compound	space group	case	functional	remark	log₁₀ K<sub>pair</sub> at 100 °C (dilute-limit equilibrium ratio of pair concentration to the product of isolated-solute concentrations, all per host atom)	log₁₀ K<sub>pair</sub> at 400 °C (dilute-limit equilibrium ratio of pair concentration to the product of isolated-solute concentrations, all per host atom)
Ir	Fm-3m	pair of N atoms occupying interstitial sites, 108 atoms in the defect-free supercell	PBEsol on rescaled r2SCAN geometries	not checked against measurements; the interaction reaches far, so further shells and periodic images may matter; only an order of magnitude, with no vibrational entropy	4.1	2.3
Cu	Fm-3m	Si-C pair (Si on Cu's site and interstitial C), 108-site supercell	r²SCAN	not checked against measurements; only an order of magnitude, with no vibrational entropy	2.0	1.7
CuAl2	I4/mcm	C-C pair (interstitial C), θ phase structure, 96-site supercell	r²SCAN	not checked against measurements; only an order of magnitude, with no vibrational entropy	7.8	4.6
Al	Fm-3m	Si_Al-N_i pair, 108 atoms in the defect-free supercell	PBEsol on rescaled r2SCAN geometries	not checked against measurements; takes r2SCAN's k-mesh correction, which is too large for this functional; only an order of magnitude, with no vibrational entropy	1.6	1.4
Mo	Im-3m	Al-F complex (substitutional Al and off-center substitutional F on two Mo sites), 108 atoms in the defect-free supercell	r²SCAN	not checked against measurements; may include binding to the vacancy beside F; may not be converged with the k-mesh; only an order of magnitude, with no vibrational entropy	3.8	2.5
Ag	Fm-3m	substitutional In-Pd pair (both on Ag sites), 108 atoms in the defect-free supercell	PBEsol on rescaled r2SCAN geometries	not checked against measurements; only an order of magnitude, with no vibrational entropy	2.6	1.9